## orthorhombic calcium titanate
DFT (r2SCAN) results
optical dielectric constant calculated with r2SCAN: 5.64
measured: electronic permittivity = 6 (square of refractive index)

## BaZn2O3 (Immm)
DFT (r2SCAN) results
optical dielectric constant calculated with r2SCAN: 4.37

## LaOSe (Cmce)
DFT (r2SCAN) results
optical dielectric constant calculated with r2SCAN: 6.69

## corundum-type indium oxide (R-3c, #167)
DFT (r2SCAN) results
optical dielectric constant calculated with r2SCAN: 4.47
measured: In2O3 (Ia-3): electronic permittivity = 4.5

## YSbSe3 (P21/m)
DFT (r2SCAN) results
optical dielectric constant calculated with r2SCAN: 8.58

## thorium silicate (P2_1/c, #14)
DFT (r2SCAN) results
optical dielectric constant calculated with r2SCAN: 3.79

## AgF6LuRb2 (I4/m, #87)
DFT (r2SCAN) results
optical dielectric constant calculated with r2SCAN: 2.23

## α-potassium carbonate
DFT (r2SCAN) results
optical dielectric constant calculated with r2SCAN: 2.24

## LaRhS3 (Pnma, #62)
DFT (r2SCAN) results
optical dielectric constant calculated with r2SCAN: 12.74

## Dy3GaO6 (Cmc2_1, #36)
DFT (r2SCAN) results
optical dielectric constant calculated with r2SCAN: 3.88

## strontium zinc oxide (Pnma, #62)
DFT (r2SCAN) results
optical dielectric constant calculated with r2SCAN: 3.89

## GeKNdS4 (P2_1, #4)
DFT (r2SCAN) results
optical dielectric constant calculated with r2SCAN: 4.57

## rubidium hexahydroxostannate (R-3, #148)
DFT (r2SCAN) results
optical dielectric constant calculated with r2SCAN: 2.66

## cubic barium zirconate (Pm-3m, #221)
DFT (r2SCAN) results
optical dielectric constant calculated with r2SCAN: 4.48
measured: electronic permittivity = 4

## O4SnZr (P2/c, #13)
DFT (r2SCAN) results
optical dielectric constant calculated with r2SCAN: 4.38

## AgIn3As2S2 (P-4m2)
DFT (r2SCAN) results
optical dielectric constant calculated with r2SCAN: 10.41

## In2S7SnSr2 (P2_1/m, #11)
DFT (r2SCAN) results
optical dielectric constant calculated with r2SCAN: 6.69

## Na3AlAs2 (Ibam)
DFT (r2SCAN) results
optical dielectric constant calculated with r2SCAN: 6.42

## chalcopyrite BeSiAs2 (I-42d)
DFT (r2SCAN) results
optical dielectric constant calculated with r2SCAN: 9.63

## Al10MgO16 (R3m, #160)
DFT (r2SCAN) results
optical dielectric constant calculated with r2SCAN: 2.96

## NbO5Sb (C2/c, #15)
DFT (r2SCAN) results
optical dielectric constant calculated with r2SCAN: 4.84

## Al2F9In (P321, #150)
DFT (r2SCAN) results
optical dielectric constant calculated with r2SCAN: 2.02

## TiS2 (Pnma)
DFT (r2SCAN) results
optical dielectric constant calculated with r2SCAN: 20.01
measured: TiS2 (P-3m1): electronic permittivity = 13.7 (in the basal plane, infrared reflectivity)

## Ge2Sb4Sr3 (P2_1/c, #14)
DFT (r2SCAN) results
optical dielectric constant calculated with r2SCAN: 11.86